titanite-type CaGe2O5 (space group C2/c), V substituting for Ca, 1 in 4 | AM05+U | total magnetic moment per cell 3 μ_B | largest atomic spin magnetic moment 2.751 μ_B